{"compound": "a-InGaZnO₄ (cooling rate 270 K/ps)", "system": "Zn atom (bonded to 4 O; to 3 O without the defect; 2.83 Å from the defect) at interstitial H (charge -1; as a hydroxyl; nearest metals Zn at 2.6 Å, Zn at 2.7 Å, Zn at 2.8 Å, In at 2.9 Å and In at 3.3 Å)", "method": "r²SCAN", "remark": "such values missed their lab check; a learned potential made the glass; metals trap two of the electrons, and in HSE06 such forms are almost never as stable as charge +1; includes a lasting rearrangement of the glass", "⁶⁷Zn quadrupolar coupling constant C_Q [MHz]": -33.3, "η (EFG)": 0.62}